{"compound": "hexagonal La₂O₃", "system": "Br-on-O substitution (Br_O), Wyckoff 1a site, coordinated by 6 La and 6 O, mean neighbour distance 2.94 Å", "method": "hybrid DFT (HSE06)", "d_min(Br–La), q = +1 [Å]": 2.95, "bromine displacement from the lattice site in the +1 charge state [Å]": 0.00, "d_min(Br–La), q = 0 [Å]": 2.94, "bromine displacement from the lattice site in the 0 charge state [Å]": 0.00}